Compound, Symmetry, System, Theory, Remark, Result
beta-Si3N4, "P63/m, #176", "C–Ge complex (C_N–Ge_Si), charge -1, C1 symmetry, atom: the defect's C, with 2 Si and 1 Ge as neighbours", DFT (r2SCAN), -, Einstein frequency along the stiffest axis (all other atoms fixed) 1093 cm⁻¹; single-atom vibrational frequency along the axis of intermediate stiffness with all other atoms frozen 963 cm⁻¹; Einstein wavenumber along the softest principal axis (all other atoms fixed) 351 cm⁻¹
Ru, "P63/mmc, #194", "unsupported (11-20) film with a thickness of 0.27 nm, made, 2 ML, T = 300 K, I ∥ [1-100]", RPBE on rescaled r²SCAN geometries, not checked against measurements; functionals differ widely on its moments, ballistic conductance per unit width at E − EF = -0.2 eV 4.80 G₀/nm; ballistic conductance per unit width at E − EF = -0.1 eV 4.79 G₀/nm; ballistic conductance per unit width at E − EF = +0.1 eV 3.56 G₀/nm; ballistic conductance per unit width at E − EF = +0.2 eV 3.34 G₀/nm
"hydroxylated monoclinic HfO2(-111) surface (2.3 terminal OH/nm², 2.3 bridging OH/nm²)", -, "C atom (in C2H7N, which has no bond to the surface; bonded to 3 H and N; one of 2 alike) of reacted Zr(NMe2)4 (split into C6H18N3Zr (on Hf and O) and C2H7N (with H from the slab, with no bond to the surface)), coverage = 0.76/nm2", PBEsol ΔSCF on r²SCAN+rVV10 geometries, "its lab check passed, but had no case like this; other products may be lower", "EB(C 1s) (adsorbate-free surface E_vac = 0, calibrated to one experimental line) 290.69 eV"
substitutional nitrogen impurity (N_O) in amorphous InGaZnO4 prepared by melt quenching at 3 K/ps, -, "O site, first coordination shell in the undefected structure: 3 Ga at 1.89, 1.89, 1.92 Å", HISS, "a learned potential made the glass; not checked against measurements, and a related check on crystals missed; a single hole may be bound too weakly; one site in one model; includes a lasting rearrangement of the glass", effective U parameter (correlation energy) -0.42 eV